First-principles data

nitrogen substituting for oxygen in amorphous InGaZnO₄ with a low density of 5.24 g/cm³, on a host O site, original nearest neighbours Ga (1.84 Å), Ga (1.84 Å) and Zn (2.04 Å) | HSE06 (relaxed in HSE06) (remark: a learned potential made the glass; not checked against measurements, and a related check on crystals missed; one site in one model) | Ec − ε(+/0) 1.08 eV | Ec − ε(0/-) 0.52 eV | ε(+/-) − Ev 1.75 eV | ε(+/0) − Ev 1.46 eV | ε(0/-) − Ev 2.03 eV